Calculated properties

Within PET-OMat-S (machine-learned potential), CoFe14Mn (Cmmm) (uniaxial strain ε = +0.5% along [100]) is found to have a volume of 11.4 Å3/atom.
Within SOGGA, Co2WNb2Ti (I4mm) (ε_biax = +1.5% in the (001) plane) is found to have a calculated band gap Eg of 0.00 eV.
NiBaTe2O8 (R-3) (two-up, one-down spin sequence) was studied in PBEsol0, where its magnetization M equals 0.06 μB/atom.
ZnIrBa2Se6 (Fm-3m) was studied in BLYP, where its D(E) averaged from about 0.2 eV below to about 0.2 eV above EF equals 1.480 states/eV per atom.
Within PBEsol, SrPbH2O2ClBr (P3m1) (+0.8% uniaxial strain along [11-20]) is found to have a conduction-band effective mass of 0.46 mₑ.
Within HSE06, BaCa3O4 (Pm-3m) is found to have a density of 4.150 g/cm3, an average nearest-neighbor distance of 2.524 Å, a lattice constant a of 5.049 Å and a mean Ba-site bond distance (CN = 6) of 2.524 Å.
Within SevenNet-l3i5+D3(BJ) (machine-learned potential), HfZn4GeO8 (C2/m) is found to have a B0 of 156 GPa.
AlMg2 (C2/c) was studied in r2SCAN, where its formation energy from the elements equals 0.03 eV/atom.
Within r2SCAN, CaLaPt2Ni6B2 (P6/mmm) (+2% biaxial strain in the (0001) plane) is found to have a D(E) averaged from about 0.4 eV below to about 0.4 eV above EF of 0.454 states/eV per atom, a strain energy of 10.05 meV per atom and an average of the two in-plane principal stresses (tension taken as positive) of 5.791 GPa.
Ir5RuMoTa (Pmm2) was studied in PBEsol, where its formation energy from the elements equals -0.45 eV/atom.
CrCuIn2S4 (Amm2) was studied in r2SCAN, where its magnetization M equals 0.60 μB/atom.
Within MACE-MPA-0 (machine-learned potential), CsGeSbBr6 (P312) is found to have a frequency of the lowest Γ-point optical mode (negative values denote imaginary frequencies) of -37.64 cm-1.
ScGeSbSe4 (R3m) (ε_biax = -0.8% in the (0001) plane) was studied in rev-vdW-DF2, where its D(E) averaged from about 0.2 eV below to about 0.2 eV above EF equals 0.076 states/eV per atom, its strain energy equals 1.056 meV per atom and its average of the two in-plane principal stresses (tension taken as positive) equals -0.763 GPa.
WNb11 (Immm) was studied in PET-MAD-S 1.6 (machine-learned potential), where its frequency of the lowest Γ-point optical mode (negative values denote imaginary frequencies) equals 84.25 cm-1.
SnGaPt2Ca (P4/nmm) was studied in WC, where its D(E) averaged from about 0.2 eV below to about 0.2 eV above EF equals 0.561 states/eV per atom.
Pt3Sc2Mg2 (R-3m) was studied in r2SCAN, where its volume equals 18.5 Å3/atom.